DFT results

compound & space group & system & method & remark & N(E) within ~0.2 eV of EF [states/eV per atom] \\
\hline
WGeSi & Cmcm & - & WC & - & 0.160 \\
CdSnSb2 & - & (11-20) slab, roughly 7 angstroms thick, using the ordered phase's crystallographic axes, outermost antimony atoms replaced by phosphorus & DFT-PBEsol & doubtful: the k-mesh, or the interpolation on it, may be too coarse & 0.483 \\